[LDA] AsNbPTa (Imm2), (010) facet, 10.3 Å thick: work function Φ = 4.87 eV
[r²SCAN] hexagonal Laves phase Cr2Ta, (10-10) facet, 4.2 Å thick (remark: doubtful): work function Φ = 4.41 eV
[PBE] L10 NiPt (P4/mmm), (110) facet, 7.7 Å thick: work function Φ = 5.25 eV
[LDA] AgInSn (P3m1), (11-20) facet, 8.4 Å thick: work function Φ = 4.23 eV